{"formula": "ordered Ge0.5Si6.5C", "sg": "Cm, #8", "case": "neutral vacancy on the Si sublattice (site 4 of 10), 32-atom cell", "xc": "DFT (r2SCAN)", "remark": "doubtful: a label or description may not fit the structure that was computed", "density of states within about 0.4 eV of the Fermi level [states/eV per atom]": 0.124}
{"formula": "WRuCu2Al6", "sg": "Amm2", "case": "(010) surface, 8.5 Å film", "xc": "DFT (r2SCAN)", "work function [eV]": 4.48}
{"formula": "BiSb2GaTe6", "sg": "Cm, #8", "case": "2D slab, 2 layers", "xc": "BEEF-vdW", "ionization energy [eV]": 5.02}
{"formula": "SrMgAu2Zn2", "sg": "P-3m1, #164", "case": "(11-20) surface plane, 4.5 Å film", "xc": "rMS-RPBEl", "density of states within about 0.2 eV of the Fermi level [states/eV per atom]": 0.516}
{"formula": "Sc3CoCu2", "sg": "P4/mmm, #123", "xc": "hybrid DFT (HSE06)", "density of states within about 0.2 eV of the Fermi level [states/eV per atom]": 0.542, "spin polarisation near the Fermi level [%]": 11.23, "largest spin moment on one atom [μB]": 1.590}
{"formula": "Li2MgZnN2", "sg": "R3m, #160", "xc": "DFT (PBEsol)", "remark": "without LO-TO splitting", "highest zone-center phonon [cm⁻¹]": 551}
{"formula": "FeWO4Cl", "sg": "P4/nmm, #129", "case": "neutral vacancy on the W sublattice, 28-atom cell", "xc": "TASK", "remark": "not the ground state", "theoretical widest gap near the Fermi level [eV]": 1.296, "theoretical gap between filled and empty levels [eV]": 0.000}
{"formula": "ordered YTe0.5Se0.5", "sg": "R3m, #160", "case": "P substituting for Se, 1 in 7", "xc": "MS-B86bl", "density of states within about 0.4 eV of the Fermi level [states/eV per atom]": 0.284}